Calculated properties

| Compound | Symmetry | Method | Remark | E_mix (ref. Pt₂Ni₃Si₂ and Pt₂Fe₃Si₂, both C2/m) [meV atom⁻¹] |
|---|---|---|---|---|
| Pt₂FeNi₂Si₂ | C2/m | AM05 | doubtful: it includes the strain energy of another functional's geometry | 34.62 |